Calculated properties

Crystal	Space group	System	experiment	Theory	Largest spin moment on one atom [μB]	Energy relative to the unstrained cell [meV/atom]	Mean in-plane stress, positive in tension [GPa]
rhodochrosite (MnCO3)	R-3c	-1% biaxial strain in the (10-10) plane	unstrained MnCO3 (calcite, R-3c): ordered moment = 5 μB (for Mn)	GGA-PBE	4.387	1.190	-1.580